DFT results

Formula	Case	Theory	Remark	Result
the gas-phase reaction Sb(OtBu)3 + NH3 → Sb(NH2)(OtBu)2 + tBuOH	-	ωB97M(2)//PBE0-D3(BJ)	not checked against measurements	reaction enthalpy at 298 K 39.1 kJ/mol
gas-phase reaction Ca(Me-amd)2 + H2O → Ca(OH)(Me-amd) + HMe-amd	Me-amd: N,N'-dimethylacetamidinato	PBE0-D3(BJ)	not checked against measurements	reaction enthalpy at 298 K 38.5 kJ/mol; reaction entropy at 298 K and 1 bar 41 J/(mol K)
gas-phase reaction ZnH(OH) → Zn + H2O	-	CCSD(T)//PBE0-D3(BJ)	not checked against measurements	reaction enthalpy at 298 K 33.3 kJ/mol
gas-phase reaction HfCpCl3 + Si(OH)(CH3)(OSiH3)2 → Hf(OSi(CH3)(OSiH3)2)Cl3 + CpH	second reactant: a molecular model of a silanol beside a methyl; surface modeled: a low-k organosilicate	PBE0-D3(BJ)//ωB97X-D3(BJ)	not checked against measurements	reaction enthalpy at 298 K 5.4 kJ/mol
bimolecular gas-phase insertion step SiCl₂ + CuCl → Cu(SiCl₃)	-	ωB97M-V//ωB97X-D3(BJ)	this method missed its lab check on transition metals' reaction enthalpies	reaction enthalpy at 298 K -171.9 kJ/mol; Gibbs energy of reaction at 100 °C and 1 bar -112.3 kJ/mol; Gibbs energy of reaction at 200 °C and 1 bar -96.0 kJ/mol; Gibbs energy of reaction at 300 °C and 1 bar -79.8 kJ/mol; Gibbs energy of reaction at 400 °C and 1 bar -63.6 kJ/mol
the gas-phase abstraction Al(CH3CH(CH3)O)(CH3)2 + OH → Al(CH3C(CH3)O)(CH3)2 + H2O	-	ωB97M-V//ωB97X-D3(BJ)	-	reaction enthalpy at 298 K -104.0 kJ/mol; Gibbs energy of reaction at 100 °C and 1 bar -108.3 kJ/mol; Gibbs energy of reaction at 200 °C and 1 bar -109.6 kJ/mol; Gibbs energy of reaction at 300 °C and 1 bar -110.9 kJ/mol; Gibbs energy of reaction at 400 °C and 1 bar -112.3 kJ/mol
the gas-phase protolysis Nb(CH3)3Cl2 + HCl → Nb(CH3)2Cl3 + CH4	-	ωB97M-V//ωB97X-D3(BJ)	this method missed its lab check on transition metals' reaction enthalpies	reaction enthalpy at 298 K -148.2 kJ/mol; Gibbs energy of reaction at 100 °C and 1 bar -145.4 kJ/mol; Gibbs energy of reaction at 200 °C and 1 bar -145.0 kJ/mol; Gibbs energy of reaction at 300 °C and 1 bar -144.6 kJ/mol; Gibbs energy of reaction at 400 °C and 1 bar -144.0 kJ/mol
the gas-phase reaction Si(OCH3)3(CH2CH2CH3) + SiF(OH)(OSiH3)2 → Si(OCH3)2(CH2CH2CH3)(OSiF(OSiH3)2) + CH3OH	second reactant: a molecular model of a silanol beside a fluoride; surface modeled: silica	r2SCAN-D4//ωB97X-D3(BJ)	not checked against measurements	reaction enthalpy at 298 K -35.4 kJ/mol
vapor-phase abstraction reaction of Ga(CH₃)₃ with hydrogen atoms producing Ga(CH₂)(CH₃)₂ and H₂	-	ωB97M-V//ωB97X-D3(BJ)	-	reaction enthalpy at 298 K -16.0 kJ/mol; Gibbs energy of reaction at 100 °C and 1 bar -25.0 kJ/mol; Gibbs energy of reaction at 200 °C and 1 bar -28.1 kJ/mol; Gibbs energy of reaction at 300 °C and 1 bar -31.2 kJ/mol; Gibbs energy of reaction at 400 °C and 1 bar -34.5 kJ/mol
gas-phase reaction AlBr3 + H2O → AlBr2(OH) + HBr	-	PBE0-D3(BJ)	not checked against measurements	reaction enthalpy at 298 K 22.7 kJ/mol; reaction entropy at 298 K and 1 bar 11 J/(mol K)
gas-phase reaction CH2CHNH2 → CH2CH + NH2	-	r2SCAN-D4//PBE0-D3(BJ)	not checked against measurements	reaction enthalpy at 298 K 405.4 kJ/mol
the gas-phase ligand exchange Ru(C2H5)Cp(CO)2 + AlCl3 → RuCpCl(CO)2 + Al(C2H5)Cl2	-	PBE0-D3(BJ)//ωB97X-D3(BJ)	not checked against measurements	reaction enthalpy at 298 K 51.3 kJ/mol
gas-phase reaction SiBr2Cl2 → SiBrCl2 + Br	-	r2SCAN+rVV10//PBE0-D3(BJ)	-	reaction enthalpy at 298 K 366.0 kJ/mol
gas-phase reaction CH3CH(CH3)NCCHNC(CH3)CH3 → CH3C(CH3)NCH + CH3CH(CH3)NC	-	optB88-vdW//PBE0-D3(BJ)	not checked against measurements	reaction enthalpy at 298 K 181.8 kJ/mol
gas-phase metathesis RuOF₄ + SiH₃N(CH₃)₂ → RuO(N(CH₃)₂)F₃ + SiH₃F	-	r2SCAN-D4//ωB97X-D3(BJ)	not checked against measurements	reaction enthalpy at 298 K -185.6 kJ/mol
gas-phase abstraction Ir(MeCp)(chd) + Cl → Ir(cyclo[C(CH2)CHCHCHCH])(chd) + HCl	chd: 1,3-cyclohexadiene	r2SCAN-D4//ωB97X-D3(BJ)	the same calculation in ωB97M-V missed its lab check on transition metals' reaction enthalpies	reaction enthalpy at 298 K -66.0 kJ/mol
gas-phase reaction AsH2Et → AsH + C2H6	-	PBE0-D3(BJ)	not checked against measurements	reaction enthalpy at 298 K 126.1 kJ/mol; reaction entropy at 298 K and 1 bar 133 J/(mol K)
bimolecular gas-phase insertion step SiH₂ + TiF₄ → Ti(SiH₂F)F₃	-	ωB97M-V//ωB97X-D3(BJ)	this method missed its lab check on transition metals' reaction enthalpies	reaction enthalpy at 298 K -145.8 kJ/mol; Gibbs energy of reaction at 100 °C and 1 bar -98.6 kJ/mol; Gibbs energy of reaction at 200 °C and 1 bar -85.0 kJ/mol; Gibbs energy of reaction at 300 °C and 1 bar -71.4 kJ/mol; Gibbs energy of reaction at 400 °C and 1 bar -57.8 kJ/mol
the gas-phase silylation TaI5 + SiH2Cl2 → Ta(SiHCl2)I4 + HI	-	CCSD(T)//ωB97X-D3(BJ)	not checked against measurements	reaction enthalpy at 298 K 94.0 kJ/mol
gas-phase reaction YI3 + NH3 → YI2(NH2) + HI	-	CCSD(T)//PBE0-D3(BJ)	not checked against measurements	reaction enthalpy at 298 K 99.6 kJ/mol
formation of Ir(SiH₃)₂Cl(CO)₂ from IrCl(CO)₂ and Si₂H₆ by gas-phase oxidative addition	-	ωB97M-V//ωB97X-D3(BJ)	this method missed its lab check on transition metals' reaction enthalpies	reaction enthalpy at 298 K -171.6 kJ/mol; Gibbs energy of reaction at 100 °C and 1 bar -104.5 kJ/mol; Gibbs energy of reaction at 200 °C and 1 bar -85.9 kJ/mol; Gibbs energy of reaction at 300 °C and 1 bar -67.4 kJ/mol; Gibbs energy of reaction at 400 °C and 1 bar -48.9 kJ/mol
gas-phase reaction Ti(CH3CH(CH3)O)4 → Ti(CH3CH(CH3)O)3(CH3) + CH3CHO	-	r2SCAN+rVV10//PBE0-D3(BJ)	not checked against measurements	reaction enthalpy at 298 K 197.1 kJ/mol
gas-phase reaction Al(CH3)I2 → AlI + CH3I	-	rev-vdW-DF2//PBE0-D3(BJ)	not checked against measurements	reaction enthalpy at 298 K 234.8 kJ/mol
gas-phase reaction NHCHCHNH → NHCHCN + H2	-	CCSD(T)//PBE0-D3(BJ)	not checked against measurements	reaction enthalpy at 298 K 65.9 kJ/mol
gas-phase reaction SiH3N(C(CH3)(NCH(CH3)2))(CH(CH3)2) → SiH3N(C(CH3)(NCH(CH3)2))(CHCH3) + CH3	-	ωB97M(2)//PBE0-D3(BJ)	not checked against measurements	reaction enthalpy at 298 K 327.2 kJ/mol
gas-phase reaction AlMe2(nBu) → AlHMe2 + C4H8	C4H8: 1-butene	ωB97M(2)//PBE0-D3(BJ)	not checked against measurements	reaction enthalpy at 298 K 116.2 kJ/mol
gas-phase reaction Mo(EtCp)2H2 → Mo(EtCp)2 + H2	-	PBE0-D3(BJ)	not checked against measurements	reaction enthalpy at 298 K 110.3 kJ/mol; reaction entropy at 298 K and 1 bar 145 J/(mol K)
gas-phase reaction Si(CH3)3(N(CH3)2) → Si(CH3)(N(CH3)2) + C2H6	-	ωB97M-V//PBE0-D3(BJ)	not checked against measurements	reaction enthalpy at 298 K 200.5 kJ/mol
formation of MoH(SiH₃)Br₄ from MoBr₄ and SiH₄ by gas-phase oxidative addition	-	PBE0-D3(BJ)//ωB97X-D3(BJ)	the same calculation in ωB97M-V missed its lab check on transition metals' reaction enthalpies; a species has a lower, rearranged form	reaction enthalpy at 298 K 110.7 kJ/mol
the gas-phase reaction AlH(CH3)F → AlH(CH3) + F	-	r2SCAN-D4//PBE0-D3(BJ)	not checked against measurements	reaction enthalpy at 298 K 652.8 kJ/mol
gas-phase reaction HN(CH3)2 + Si(NH2)4 → NH3 + Si(NH2)3(N(CH3)2)	second reactant: a molecular model of an amino group; surface modeled: silicon nitride	r2SCAN-D4//ωB97X-D3(BJ)	not checked against measurements	reaction enthalpy at 298 K 3.0 kJ/mol
gas-phase reaction MoOI4 → MoOI3 + I	-	ωB97M(2)//PBE0-D3(BJ)	not checked against measurements	reaction enthalpy at 298 K 64.1 kJ/mol